| Compound | Symmetry | Theory | Result |
|---|---|---|---|
| Cs$_2$BaPuO$_6$ | Fm$\bar{3}$m, no. 225 | r2SCAN shifted to the HSE06 gap + spin-orbit coupling | direct optical absorption coefficient α at λ = 589 nm 0.065 per μm; ideal solar conversion efficiency of a 0.5 micron thick PV cell without phonon-assisted absorption 10.7 % |
| BaMoON$_2$ | C222$_1$, no. 20 | r2SCAN meta-GGA | atomic volume 14 Å³/atom |
| CaFeOS | P6$_3$mc, no. 186 | r2SCAN meta-GGA | net magnetic moment μ 0.0 Bohr magnetons per atom |
| ThCr2Si2-type PuCo$_2$Si$_2$ | - | r2SCAN meta-GGA | absolute local spin moment on Pu including SOC 4.46 μ_B |
| GdRh3B | Pm-3m | r2SCAN meta-GGA | average volume of gadolinium atoms by Bader partitioning 15.1 Å^3; average volume of rhodium atoms by Bader partitioning 17.3 Å^3; average volume of boron atoms by Bader partitioning 6.7 Å^3 |
| MnNiAu | Cmcm, no. 63 | r2SCAN meta-GGA | atomic volume 14 Å³/atom |
| LaSi$_2$ (lanthanum disilicide) | P6/mmm, no. 191 | r2SCAN meta-GGA | color coordinate L* 82; CIELAB a* -1; CIE 1976 b* coordinate 5; CIELAB chroma C* 5 |
| RbZnInBr$_4$ | P2$_1$/m, no. 11 | r2SCAN+rVV10 | m$_e$* along [10$\bar{1}$] 0.43 mₑ; electron effective mass along b 0.70 mₑ; effective electron mass at 16° to the [101] direction 1.6 mₑ |